Bi3Ga2IrO9 (P-3) by QSGW → minimum direct band gap (QSGW) 2.96 eV
tetragonal Mg$_3$Pd$_2$Te (I4/mmm, No. 139) by r²SCAN → net spin moment 0.00 μB/atom
monoclinic Fe$_2$Cr$_4$O$_{15}$ (C2, No. 5) by r2SCAN+U+rVV10 → bulk modulus K 27 GPa
monoclinic SrGa$_2$O$_4$ (P2$_1$, No. 4) by DD-r2SCANH with spin-orbit coupling → minimum direct energy gap less the fundamental gap with the dielectric-dependent hybrid DD-r²SCANH 0.00 eV
ZnGa11N12 (P31m), (10-10) surface by r²SCAN → workfunction 5.98 eV
orthorhombic Ca$_7$Ta$_{16}$PoO$_{48}$ (Fmm2, No. 42) by HSEsol → calculated energy gap 1.55 eV
monoclinic Cu$_2$ReO$_5$ (C2/m, No. 12) by r²SCAN → mass per unit volume 6.01 g/cm3, energy above the convex hull of competing phases 75 meV per atom, cohesive energy (E$_{coh}$) 4.89 eV/atom, electronic DOS g(E$_F$) 0.21 per eV per atom
CsRbNa2TiO4 (Ima2) by r2SCAN+rVV10 → shear modulus 15 GPa, Young's modulus of elasticity 39 GPa